InBiV2O8 [I-4m2] | PET-MAD-S 1.6 (machine-learned potential) (remark: doubtful: the cell and its end members may not have kept one structure) | energy of mixing from BiVO4 and InVO4 in the I41/amd structure: 27.06 meV/atom